Computed values

[DD-RSH-CAM] bixbyite Dy2O3, substitutional Ir impurity at the Dy site, on the 8a site with 6 O neighbours at a mean 2.28 Å (remark: this charge state isn't settled): nearest-neighbour Ir–O distance, charge state -4 = 2.03 Å, magnitude of the Ir displacement from its lattice site for defect charge -4 = 1.41 Å
[HSE06] rhombohedral BaTiO3, substitutional Ir impurity at the Ti site: nearest-neighbour Ir–O distance, charge state +4 = 1.83 Å, magnitude of the Ir displacement from its lattice site for defect charge +4 = 0.18 Å, nearest-neighbour Ir–O distance, charge state +3 = 1.86 Å, magnitude of the Ir displacement from its lattice site for defect charge +3 = 0.19 Å, nearest-neighbour Ir–O distance, charge state +2 = 1.90 Å, magnitude of the Ir displacement from its lattice site for defect charge +2 = 0.20 Å